At the r²SCAN+rVV10 level, TaWSe4 in #187 shows a density of electronic states g(E) within roughly 0.2 eV on either side of the Fermi level of 0.404 states/eV per atom.

According to LAK, AgCuAl2O4 in #187 (P = 9 GPa) has a theoretical min. direct gap of 2.702 eV.

At the DFT (PBEsol) level, NaIO2H2 in Cmcm shows a mass density of 3.568 g/cc, a mean distance to the closest neighbouring atom of 1.914 angstrom, an a-axis lattice constant of 6.761 angstrom, a unit-cell parameter b of 7.036 angstrom, a unit-cell parameter c of 7.196 angstrom and an average distance from the H site to its first coordination shell of 1.843 angstrom.

At the MACE-MPA-0 (machine-learned potential) level, BaFeCoAs2 in I-4m2 (+1.2% biaxial strain in the (100) plane) shows an energy relative to the unstrained structure of 2.510 meV per atom and a mean in-plane normal stress in the tension-positive convention of 1.698 GPa.

According to DFT (PBE), Rb3K3Au2O2 in #115 (-1.2% strain applied along the [110] axis) has a theoretical min. direct gap of 0.202 eV.

According to DFT (PBEsol), ordered Zr0.5Ti0.5N in #187 has an a-axis lattice constant of 3.048 angstrom, a unit-cell parameter c of 5.255 angstrom, a mass density of 6.562 g/cc, a mean distance to the closest neighbouring atom of 2.176 angstrom, a minimum first-shell coordination distance d_min of N of 2.156 angstrom and a longest N–X distance (X = first-shell neighbor) of 2.238 angstrom.

According to revPBE, RuRhCo2 in #156 has a theoretical VBM–CBM gap of 0.0 eV.

At the DFT (PBEsol) level, PbPd2O3 in #65 (P = 4 GPa) shows a cell volume per atom of 14 Å^3/atom.

At the DFT (PBE) level, a two-dimensional (2D) nanosheet of TiSnS4 (using the ZrSnS4 cell parameters) shows a theoretical VBM–CBM gap of 0.3 eV.

At the DFT (PBEsol) level, W2MoSi6 in #12 (under biaxial strain of -0.5% in the (001) plane) (remark: doubtful: the average over energy may be far from the value at the Fermi level itself, and can even change the other way) shows a density of electronic states g(E) within roughly 0.2 eV on either side of the Fermi level of 0.088 states/eV per atom.

At the PW91 level, ordered Sc0.75In0.25N in #15 shows a theoretical VBM–CBM gap of 1.0 eV.

At the LAK level, Co3Au3Sn2 in #160 shows a total magnetic moment per atom of 0.7 μB/atom.